First-principles data

Q: What does ωB97M-V//ωB97X-D3(BJ) give for dissociative electron attachment to gas-phase CH₂(SiH₃)₂ yielding SiH₃CH₂SiH₂⁻ + H (parent molecule: 1,3-disilapropane) (remark: not checked against measurements)?
A: The reaction threshold energy from thermochemistry at 0 K is 2.42 eV.

Task: estimate the HSE06 on r2SCAN geometries result for the embedded four-layer slab with cubic stacking on (0001) in AlN [P6₃mc] (both faces together, repeated every 55 Å) (remark: not checked against measurements).
Answer: calculated bandgap narrowing 1.106 eV, VBM shift relative to the perfect crystal 0.181 eV, E_CBM − E_CBM(perfect crystal) -0.926 eV and calculated E_g without the fault 5.596 eV

Task: estimate the r2SCAN+rVV10 result for the etch step *OH + *OH → *O + H2O(g) (H2O forming from OH and a neighbouring OH; once the site has reacted with 2 HCl) on bare MgO(100) (1.41 nm² cell) (remark: not checked against measurements; includes a rearrangement after desorption).
Answer: desorption energy E_des of the volatile product -0.05 eV

Task: estimate the r2SCAN + Boltzmann transport with a constant relaxation time result for L10 PdZn (r2SCAN structure) (remark: this method missed its lab check on Hall coefficients for a constant mean free path; the mean Hall coefficient's sign depends on the scattering that is assumed; so anisotropic that a polycrystal's value can lie far from the mean).
Answer: ordinary Hall effect (OHE) coefficient in a weak a-axis magnetic field at 295 K (negative for electrons) -0.179 ×10⁻¹⁰ m³/C, normal Hall coefficient at 295 K in a weak magnetic field parallel to c (negative for n-type conduction) 1.19 ×10⁻¹⁰ m³/C and directional mean of the ordinary Hall coefficient for ω_cτ ≪ 1 at 295 K (R_H < 0 for electrons) 0.278 ×10⁻¹⁰ m³/C

Task: estimate the ωB97M-V//ωB97X-D3(BJ) result for the MoHCl₄⁺ (rearranged) + H + 2e⁻ channel in the electron ionization of gas-phase MoH₂Cl₄ (remark: not checked against measurements; the neutral has a lower form).
Answer: reaction threshold energy from thermochemistry at 0 K 9.48 eV

Q: What does PW6B95-D3(BJ)//ωB97X-D3(BJ) give for the gas-phase reaction Si(CH3)3(N(CH3)2) + SiH(OSiH3)3 → Si(CH3)3(Si(OSiH3)3) + HN(CH3)2 (second reactant: a molecular model of a hydride; surface modeled: silica) (remark: not checked against measurements)?
A: The activation enthalpy at 298 K relative to the separated reactants on the singlet surface is 179.6 kJ/mol.

Task: estimate the DFT-LDA result for Al₀.₆₇Sc₀.₃₃N (wurtzite), Zn content 2.08% and Hf content 2.08% of cation sites (stress-free, one quasi-random Al30Sc16HfZnN48 cell) (remark: the same calculation in r2SCAN+rVV10 missed its lab check).
Answer: ε_∞ perpendicular to c 5.46 and extraordinary component of the high-frequency dielectric tensor, E ∥ c 5.80

Q: What does LAK on r2SCAN geometries give for an O atom (bonded to 2 In and 2 Ga at 1.86 to 2.19 Å) in amorphous In-Ga-Zn oxide (In:Ga:Zn = 1:3:2) (defect-free, quenched sample 2) (remark: such values missed their lab check; a learned potential made the glass)?
A: The ¹⁷O NMR quadrupolar coupling parameter C_Q is -1.00 MHz.